Simulation summary

crystal	space group	functional	remark	energy of mixing from LuAlO3 and LuGaO3 in the R32 structure [meV/atom]
Lu2AlGaO6	R3	MS2	doubtful: it includes the strain energy of another functional's geometry	-3.891